tetragonal lanthanum bismuth nitride (La₇Bi₃N₂) (space group I4/mmm), substitutional Fe impurity at the Bi site (9-fold site), 1/6 substitution; DFT-PBEsol; density of states within about 0.4 eV of the Fermi energy 0.730 states/eV per atom
orthorhombic ordered InTe₀.₅S₀.₅ (space group Ima2); PET-MAD-S 1.6 (machine-learned potential); mean atomic volume 30.0 Å³/atom
tetragonal strontium ruthenium cobalt arsenide (SrRuCoAs₂) (space group I4̄m2), substitutional Ba impurity at the Sr site, 1/5 substitution; r2SCAN+SOC; density of states within about 0.4 eV of the Fermi energy 0.423 states/eV per atom
D024 TiPd3 (space group P63/mmc), Mn substituting for Ti (site 2 of 2), 1 in 12; DFT-r2SCAN; density of states within about 0.4 eV of the Fermi energy 0.249 states/eV per atom; spin polarization P close to the Fermi level 4.35 %; total magnetic moment per cell 4.986 Bohr magnetons; maximum atom-resolved spin moment 4.402 Bohr magnetons
(010) orthorhombic ordered Cd₀.₇₅Hg₀.₂₅S surface (space group Pmn2₁), 14.3 Å thick; HSEsol; ionisation energy 6.48 eV
trigonal niobium tungsten molybdenum sulfide (NbWMoS₆) (space group P3m1), neutral interstitial S, 36-atom cell, μi = μi(pure element); rev-vdW-DF2 (remark: doubtful: it includes the strain energy of another functional's geometry); ΔEf 2.47 eV
monoclinic hafnium tantalum niobium carbide (Hf₃Ta₄NbC₈) (space group Cm), neutral Ta vacancy (site 4 of 4), 48-atom cell, μi = μi(pure element); DFT-PBEsol; ΔEf 4.99 eV
triclinic intermetallic Ag₇Al₃ (space group P1̄); EAM (force field); bulk modulus B 99 GPa
trigonal GeSb₄S₇ (space group P3̄m1), neutral S vacancy (site 3 of 4), 36-atom cell, μi = μi(pure element); PET-OMat-S (machine-learned potential) (remark: doubtful: it includes the strain energy of another functional's geometry); ΔEf 1.13 eV
cubic ordered Hf₀.₅Zr₀.₅Ir₂ (space group F4̄3m); DFT-HSE06; density of states within about 0.4 eV of the Fermi energy 0.768 states/eV per atom; Voigt–Reuss–Hill shear modulus 143.0 GPa; polycrystalline Young's modulus (Hill) 366.1 GPa; elastic modulus C11 430.8 GPa; elastic modulus C12 201.3 GPa; elastic modulus C44 165.6 GPa
tetragonal copper aluminum oxide (CuAl₂O₄) (space group I4₁/amd); PBEsol+DMFT; largest paramagnetic-state d-shell local moment at long times 0.945 Bohr magnetons; instantaneous d-shell moment (maximum over sites) 0.975 Bohr magnetons
(001) monoclinic intermetallic Zr₂In surface (space group C2/m), 20.7 Å thick; optB88-vdW; density of states within about 0.2 eV of the Fermi energy 0.991 states/eV per atom
MgHgZn2S4 (space group R3m), (11-20) surface, 5.9 Å film; DFT (LDA) (remark: doubtful: it includes the strain energy of another functional's geometry); γ_surf 0.61 J/m2
intermetallic Cr₄Ru, (100) slab, t_film ≈ 10 Å, surface ∥ parent {210}_cubic, outermost Cr → Mn; DFT-PBEsol (remark: doubtful); magnetic moment per atom 0.16 μB/atom
(110) cubic intermetallic MnCo₂Al surface (space group Fm3̄m), 6.0 Å thick; DFT-r2SCAN; magnetic moment per atom 1.46 μB/atom
MgNiSn2 (space group Cmmm); DFT-HSE06; density of states within about 0.2 eV of the Fermi energy 0.282 states/eV per atom; Fermi velocity averaged over the Fermi surface 8.391 10⁵ m/s
alpha-MoO₃ (space group Pnma), substitutional Mn impurity at the Mo site, Mn doping level: 12.5%; r2SCAN+rVV10; unit cell dimension a 13.60 Å; cell parameter along the b axis 3.659 Å; unit-cell edge length c 3.916 Å; average bond length at the dopant site (4 nearest neighbors) 1.737 Å; ΔV/V (per-atom volumes) -1.464 %
La2Cu2O5 (space group Pbam), Ta substituting for Cu, 1 in 8; LDA+U (remark: doubtful: the average over energy may be far from the value at the Fermi level itself, and can even change the other way); density of states within about 0.4 eV of the Fermi energy 0.181 states/eV per atom
Y2GeCl2, sheet; r2SCAN+D3(BJ)-ATM; computed widest gap in the density of states around EF 0.391 eV; computed energy gap between occupied and unoccupied states 0.391 eV
(001) tetragonal intermetallic Ir₂Ni surface (space group I4/mmm), 5.4 Å thick; vdW-DF3-opt1; density of states within about 0.2 eV of the Fermi energy 1.563 states/eV per atom
tetragonal zirconium copper silicide (ZrCuSi₂) (space group P4/nmm); DFT-PBEsol; density of states within about 0.2 eV of the Fermi energy 0.428 states/eV per atom
monoclinic BiSnCsI₅Br (space group Cc); DFT-PBEsol; formation energy from the elements -0.97 eV/atom
wolframite NbInO₄; DFT-HSE06; computed widest gap in the density of states around EF 4.806 eV; computed energy gap between occupied and unoccupied states 4.806 eV
trigonal indium gallium aluminum phosphide (InGa₂AlP₄) (space group P3m1), neutral antisite P on the Al sublattice, 32-site supercell; DFT-r2SCAN; average outward relaxation of the first-neighbor shell around the defect 0.001 Å; displacement d_max of the most displaced host atom 0.167 Å